First-principles data

According to r²SCAN, RbRh₅S₈ in C2/m has a principal EFG component Vzz at the Rb site of -5.02 ×10²¹ V/m², a Rb-site field-gradient asymmetry parameter of 0.76, a modulus of the rubidium nuclear quadrupole coupling e²Qq/h of 16.2 MHz and a position of the highest-frequency peak in the rubidium NQR spectrum of 8.85 MHz.
According to r²SCAN+rVV10, RbAg₂ReBr₈ in P1̄ has a principal EFG component Vzz at the Rb site of -3.32 ×10²¹ V/m², a Rb-site field-gradient asymmetry parameter of 0.36, a modulus of the rubidium nuclear quadrupole coupling e²Qq/h of 10.7 MHz, a position of the highest-frequency peak in the rubidium NQR spectrum of 5.48 MHz, a principal EFG component Vzz at the Ag site of -3.64 ×10²¹ V/m² and an Ag-site field-gradient asymmetry parameter of 0.06.
According to r²SCAN, Mg₂Rh₄Zn₃ in C2/m has a principal EFG component Vzz at the Mg site of 0.77 ×10²¹ V/m², a Mg-site field-gradient asymmetry parameter of 0.49, a modulus of the magnesium nuclear quadrupole coupling e²Qq/h of 3.72 MHz and a position of the highest-frequency peak in the magnesium NQR spectrum of 1.07 MHz.
According to r²SCAN, Ca2Pd6Te in C2/m has a principal EFG component Vzz at the Ca site of 0.84 ×10²¹ V/m², a Ca-site field-gradient asymmetry parameter of 0.06, a modulus of the calcium nuclear quadrupole coupling e²Qq/h of 0.830 MHz, a position of the highest-frequency peak in the calcium NQR spectrum of 0.178 MHz, a principal EFG component Vzz at the Te site of -3.43 ×10²¹ V/m² and a Te-site field-gradient asymmetry parameter of 0.37.